formula; space group; theory; net magnetic moment μ [μ_B/atom]
CoNi2Pt; I4/mmm; r²SCAN; 0.97
SrAg6O8; C2/m; r²SCAN; 0.00
Rb2TlCrSe3; Ama2; GGA-PBE; 0.00
Mg6PtO8; Cmmm; r²SCAN; 0.00
Mn5Be2CN; Pmm2; r²SCAN+rVV10; 0.41
Nb4Al; I4/mmm; r²SCAN; 0.00
Cs2SiTe3; C2/m; GGA-PBE; 0.00
CoFeCl5; C2/m; r²SCAN+U; 0.00
LiBeBN2; Cccm; r²SCANh; 0.00
BaPo; F-43m; HSEsol; 0.00
KHg4F5; I4/mmm; r²SCAN; 0.00
CsNaCl2; Fm-3m; r²SCAN+rVV10; 0.00
MgVO2; R-3m; GGA-PBE; 0.00
Cs2ScInBr6; I4/m; r²SCAN+rVV10; 0.00
CsBr; Cmcm; GGA-PBE; 0.00
PbAl2O4; Ama2; r²SCAN; 0.00
perovskite LuGaO3; -; r²SCAN; 0.00
alpha-quartz GeO2; P3121; r²SCAN+D4; 0.00
NaCr2O4; Pnma; r²SCAN+U; 0.71
Zn2SnSe4; I-4; HSE; 0.00
CsGaSe2; I-42d; GGA-PBE; 0.00
K2NiF5; Immm; r²SCAN+U; 0.00
Y2CuSe3Br; P3m1; r²SCAN+rVV10; 0.00
CsAlO2; Fd-3m; r²SCAN; 0.00